{"formula": "YScIn₂N₄", "sg": "Pmmm", "case": "Pmm2 site ordering, fraction of unlike pairs = 62%", "xc": "PET-OMat-S (machine-learned potential)", "energy difference ΔE with respect to the Pmm2 arrangement having 46% dissimilar-atom pairs [meV atom⁻¹]": 21.46}